Computed values

formula & space group & case & theory & result \\
\hline
NaBiTi2O6 & P1 & - & a learned potential, harmonic, on a structure that the potential relaxed and DFT didn't & lowest Γ-point optical phonon frequency from a machine-learned potential (negative if imaginary) 45 cm⁻¹; ω$_{max}$(Γ) (MLIP, no LO-TO splitting) 912 cm⁻¹; lowest phonon frequency at cell-doubling wavevectors from a machine-learning potential (negative if imaginary) 39 cm⁻¹; frequency of the most unstable phonon mode with a machine-learned interatomic potential (negative, or 0 if all modes are stable) 0 cm⁻¹; MLIP maximum phonon frequency 913 cm⁻¹; mean phonon frequency ⟨ω⟩ (MLIP) 336 cm⁻¹ \\
Ba5O4(O2) & Cm & - & a learned potential, harmonic, on a structure that the potential relaxed and DFT didn't & lowest Γ-point optical phonon frequency from a machine-learned potential (negative if imaginary) 46 cm⁻¹; ω$_{max}$(Γ) (MLIP, no LO-TO splitting) 927 cm⁻¹; lowest phonon frequency at cell-doubling wavevectors from a machine-learning potential (negative if imaginary) 37 cm⁻¹; frequency of the most unstable phonon mode with a machine-learned interatomic potential (negative, or 0 if all modes are stable) 0 cm⁻¹; MLIP maximum phonon frequency 928 cm⁻¹; mean phonon frequency ⟨ω⟩ (MLIP) 201 cm⁻¹ \\
monoclinic YTiNbO$_{6}$ & P2$_{1}$/c, No. 14 & - & a learned potential, harmonic, on a structure that the potential relaxed and DFT didn't & lowest Γ-point optical phonon frequency from a machine-learned potential (negative if imaginary) 46 cm⁻¹; ω$_{max}$(Γ) (MLIP, no LO-TO splitting) 889 cm⁻¹; lowest phonon frequency at cell-doubling wavevectors from a machine-learning potential (negative if imaginary) 43 cm⁻¹; frequency of the most unstable phonon mode with a machine-learned interatomic potential (negative, or 0 if all modes are stable) 0 cm⁻¹; MLIP maximum phonon frequency 919 cm⁻¹; mean phonon frequency ⟨ω⟩ (MLIP) 384 cm⁻¹ \\
YIrH3 & P-3m1 & element: H & PET-OMat, harmonic (on a structure that the potential relaxed and DFT didn't) & lowest Γ-point optical phonon frequency from a machine-learned potential (negative if imaginary) 85 cm⁻¹; ω$_{max}$(Γ) (MLIP, no LO-TO splitting) 1829 cm⁻¹; lowest phonon frequency at cell-doubling wavevectors from a machine-learning potential (negative if imaginary) 53 cm⁻¹; frequency of the most unstable phonon mode with a machine-learned interatomic potential (negative, or 0 if all modes are stable) 0 cm⁻¹; MLIP maximum phonon frequency 1829 cm⁻¹; mean phonon frequency ⟨ω⟩ (MLIP) 691 cm⁻¹ \\
hexagonal Li$_{6}$ZnTe$_{4}$ & P6$_{3}$mc, No. 186 & - & a learned potential, harmonic, on a structure that the potential relaxed and DFT didn't & lowest Γ-point optical phonon frequency from a machine-learned potential (negative if imaginary) 30 cm⁻¹; ω$_{max}$(Γ) (MLIP, no LO-TO splitting) 380 cm⁻¹; lowest phonon frequency at cell-doubling wavevectors from a machine-learning potential (negative if imaginary) 17 cm⁻¹; frequency of the most unstable phonon mode with a machine-learned interatomic potential (negative, or 0 if all modes are stable) 0 cm⁻¹; MLIP maximum phonon frequency 391 cm⁻¹; mean phonon frequency ⟨ω⟩ (MLIP) 178 cm⁻¹ \\
tetragonal LaRu$_{4}$Ge$_{4}$ & P4/mmm, No. 123 & element: Ge & a learned potential, harmonic, on a structure that the potential relaxed and DFT didn't & lowest Γ-point optical phonon frequency from a machine-learned potential (negative if imaginary) 85 cm⁻¹; ω$_{max}$(Γ) (MLIP, no LO-TO splitting) 271 cm⁻¹; lowest phonon frequency at cell-doubling wavevectors from a machine-learning potential (negative if imaginary) 51 cm⁻¹; frequency of the most unstable phonon mode with a machine-learned interatomic potential (negative, or 0 if all modes are stable) 0 cm⁻¹; MLIP maximum phonon frequency 301 cm⁻¹; mean phonon frequency ⟨ω⟩ (MLIP) 170 cm⁻¹ \\
monoclinic Na$_{5}$LiB$_{6}$O$_{12}$ & C2, No. 5 & element: Li & a learned potential, harmonic, on a structure that the potential relaxed and DFT didn't & lowest Γ-point optical phonon frequency from a machine-learned potential (negative if imaginary) 63 cm⁻¹; ω$_{max}$(Γ) (MLIP, no LO-TO splitting) 1606 cm⁻¹; lowest phonon frequency at cell-doubling wavevectors from a machine-learning potential (negative if imaginary) 41 cm⁻¹; frequency of the most unstable phonon mode with a machine-learned interatomic potential (negative, or 0 if all modes are stable) 0 cm⁻¹; MLIP maximum phonon frequency 1612 cm⁻¹; mean phonon frequency ⟨ω⟩ (MLIP) 539 cm⁻¹ \\
orthorhombic K$_{4}$CuO$_{2}$Br & Cmmm, No. 65 & - & a learned potential, harmonic, on a structure that the potential relaxed and DFT didn't & lowest Γ-point optical phonon frequency from a machine-learned potential (negative if imaginary) 74 cm⁻¹; ω$_{max}$(Γ) (MLIP, no LO-TO splitting) 604 cm⁻¹; lowest phonon frequency at cell-doubling wavevectors from a machine-learning potential (negative if imaginary) 15 cm⁻¹; frequency of the most unstable phonon mode with a machine-learned interatomic potential (negative, or 0 if all modes are stable) 0 cm⁻¹; MLIP maximum phonon frequency 651 cm⁻¹; mean phonon frequency ⟨ω⟩ (MLIP) 176 cm⁻¹ \\
orthorhombic LaNi$_{4}$Sb$_{4}$ & Cmcm, No. 63 & element: La & a learned potential, harmonic, on a structure that the potential relaxed and DFT didn't & lowest Γ-point optical phonon frequency from a machine-learned potential (negative if imaginary) 25 cm⁻¹; ω$_{max}$(Γ) (MLIP, no LO-TO splitting) 267 cm⁻¹; lowest phonon frequency at cell-doubling wavevectors from a machine-learning potential (negative if imaginary) 22 cm⁻¹; frequency of the most unstable phonon mode with a machine-learned interatomic potential (negative, or 0 if all modes are stable) 0 cm⁻¹; MLIP maximum phonon frequency 267 cm⁻¹; mean phonon frequency ⟨ω⟩ (MLIP) 137 cm⁻¹ \\
orthorhombic OsPdAs$_{4}$ & Fdd2, No. 43 & - & PET-MAD, harmonic (on a structure that the potential relaxed and DFT didn't) & lowest Γ-point optical phonon frequency from a machine-learned potential (negative if imaginary) 110 cm⁻¹; ω$_{max}$(Γ) (MLIP, no LO-TO splitting) 316 cm⁻¹; lowest phonon frequency at cell-doubling wavevectors from a machine-learning potential (negative if imaginary) 69 cm⁻¹; frequency of the most unstable phonon mode with a machine-learned interatomic potential (negative, or 0 if all modes are stable) 0 cm⁻¹; MLIP maximum phonon frequency 316 cm⁻¹; mean phonon frequency ⟨ω⟩ (MLIP) 187 cm⁻¹ \\
orthorhombic CsCdIrF$_{6}$ & Imma, No. 74 & element: Cs & a learned potential, harmonic, on a structure that the potential relaxed and DFT didn't & lowest Γ-point optical phonon frequency from a machine-learned potential (negative if imaginary) -22 cm⁻¹; ω$_{max}$(Γ) (MLIP, no LO-TO splitting) 633 cm⁻¹; lowest phonon frequency at cell-doubling wavevectors from a machine-learning potential (negative if imaginary) -56 cm⁻¹; frequency of the most unstable phonon mode with a machine-learned interatomic potential (negative, or 0 if all modes are stable) -56 cm⁻¹; MLIP maximum phonon frequency 634 cm⁻¹ \\
tetragonal HgBeCl$_{4}$ & P4$_{2}$/m, No. 84 & - & a learned potential, harmonic, on a structure that the potential relaxed and DFT didn't & lowest Γ-point optical phonon frequency from a machine-learned potential (negative if imaginary) 19 cm⁻¹; ω$_{max}$(Γ) (MLIP, no LO-TO splitting) 711 cm⁻¹; lowest phonon frequency at cell-doubling wavevectors from a machine-learning potential (negative if imaginary) 10 cm⁻¹; frequency of the most unstable phonon mode with a machine-learned interatomic potential (negative, or 0 if all modes are stable) 0 cm⁻¹; MLIP maximum phonon frequency 711 cm⁻¹; mean phonon frequency ⟨ω⟩ (MLIP) 217 cm⁻¹ \\
NaAg2HS2 & P3m1 & - & PET-MAD, harmonic (on a structure that the potential relaxed and DFT didn't) & lowest Γ-point optical phonon frequency from a machine-learned potential (negative if imaginary) 29 cm⁻¹; ω$_{max}$(Γ) (MLIP, no LO-TO splitting) 2385 cm⁻¹; lowest phonon frequency at cell-doubling wavevectors from a machine-learning potential (negative if imaginary) -10 cm⁻¹; frequency of the most unstable phonon mode with a machine-learned interatomic potential (negative, or 0 if all modes are stable) -10 cm⁻¹; MLIP maximum phonon frequency 2405 cm⁻¹ \\
rhombohedral VCrB$_{4}$ & R$\bar{3}$m, No. 166 & - & PET-MAD, harmonic (on a structure that the potential relaxed and DFT didn't) & lowest Γ-point optical phonon frequency from a machine-learned potential (negative if imaginary) 155 cm⁻¹; ω$_{max}$(Γ) (MLIP, no LO-TO splitting) 964 cm⁻¹; lowest phonon frequency at cell-doubling wavevectors from a machine-learning potential (negative if imaginary) 81 cm⁻¹; frequency of the most unstable phonon mode with a machine-learned interatomic potential (negative, or 0 if all modes are stable) 0 cm⁻¹; MLIP maximum phonon frequency 1002 cm⁻¹; mean phonon frequency ⟨ω⟩ (MLIP) 521 cm⁻¹ \\
hexagonal YCu$_{2}$Au$_{3}$ & P6/mmm, No. 191 & - & PET-MAD, harmonic, on a structure that the potential relaxed and DFT didn't & lowest Γ-point optical phonon frequency from a machine-learned potential (negative if imaginary) -29 cm⁻¹; ω$_{max}$(Γ) (MLIP, no LO-TO splitting) 246 cm⁻¹; lowest phonon frequency at cell-doubling wavevectors from a machine-learning potential (negative if imaginary) -37 cm⁻¹; frequency of the most unstable phonon mode with a machine-learned interatomic potential (negative, or 0 if all modes are stable) -37 cm⁻¹; MLIP maximum phonon frequency 260 cm⁻¹ \\
tetragonal Li$_{3}$AgTe$_{2}$ & P$\bar{4}$m2, No. 115 & element: Ag & PET-OMAD, harmonic (on a structure that the potential relaxed and DFT didn't) & lowest Γ-point optical phonon frequency from a machine-learned potential (negative if imaginary) 43 cm⁻¹; ω$_{max}$(Γ) (MLIP, no LO-TO splitting) 345 cm⁻¹; lowest phonon frequency at cell-doubling wavevectors from a machine-learning potential (negative if imaginary) 19 cm⁻¹; frequency of the most unstable phonon mode with a machine-learned interatomic potential (negative, or 0 if all modes are stable) 0 cm⁻¹; MLIP maximum phonon frequency 346 cm⁻¹; mean phonon frequency ⟨ω⟩ (MLIP) 174 cm⁻¹ \\